{"formula": "chlorine-passivated germanium (001) surface with 2×1 periodicity", "case": "reaction PH3(g) + Cl* → PH2* + HCl(g) (exchange with a surface group; the two bonds swap partners) at a surface Ge atom, surface cell area 2.56 nm²", "xc": "transition-state theory on HSE06-D3(BJ)//r2SCAN+rVV10", "remark": "not checked against measurements", "log10 of the rate of crossing the barrier in s⁻¹ (from the gas at 1 Torr, per free site, 300 °C)": -0.2, "log10 of the rate of crossing the barrier in s⁻¹ (from the gas at 1 Torr, per free site, 400 °C)": 0.2, "log10 of the rate of crossing the barrier in s⁻¹ (from the gas at 1 Torr, per free site, 500 °C)": 0.5}
{"formula": "SiO2(101) (α-cristobalite, 4.9 single silanols/nm²)", "case": "reaction O-WF5* + MeOH → O-WF4(OMe)* + HF (co-reactant's ligand exchange; following O-H* + WF6 → O-WF5* + HF; the grafted W is bonded to one O of the surface), 1.63 nm² surface cell", "xc": "transition-state theory on HSE06-D3(BJ)//r2SCAN+rVV10 with a ωB97M-V cluster correction", "remark": "r2SCAN+rVV10 missed its lab check on barriers", "log10 of the rate of crossing the barrier in s⁻¹ (from the gas at 1 Torr, per free site, 100 °C)": -3.5, "log10 of the rate of crossing the barrier in s⁻¹ (from the gas at 1 Torr, per free site, 200 °C)": -2.9, "log10 of the rate of crossing the barrier in s⁻¹ (from the gas at 1 Torr, per free site, 300 °C)": -2.5, "log10 of the rate of crossing the barrier in s⁻¹ (from the gas at 1 Torr, per free site, 400 °C)": -2.2, "log10 of the rate constant of crossing the barrier in s⁻¹ (from the adsorbed state, 100 °C)": -3.0, "log10 of the rate constant of crossing the barrier in s⁻¹ (from the adsorbed state, 200 °C)": -0.3}